{"compound": "Hf2W2N5", "space_group": "C2/m", "system": "(010) surface, 6.4 Å film", "method": "rev-vdW-DF2", "electronic density of states near the Fermi level (within about 0.2 eV) [states/eV per atom]": 0.337}
{"compound": "anti-rutile dititanium nitride", "method": "revPBE", "electronic density of states near the Fermi level (within about 0.2 eV) [states/eV per atom]": 0.510}
{"compound": "(101̄1)-oriented hexagonal Fe₆NbGe₆ surface", "space_group": "P6/mmm", "system": "d_slab = 11.5 Å", "method": "GGA-PBE", "electronic density of states near the Fermi level (within about 0.2 eV) [states/eV per atom]": 0.914, "near-E_F spin polarization [%]": -10.77, "largest atomic spin magnetic moment [μ_B]": 2.232}
{"compound": "monoclinic NbTaS₄", "space_group": "Cm", "method": "PW91", "electronic density of states near the Fermi level (within about 0.2 eV) [states/eV per atom]": 0.754}